Calculated properties

compound	space group	functional	computed Eg [eV]
BiMn2O6Sr	I4mm, No. 107	r2SCAN meta-GGA	0.00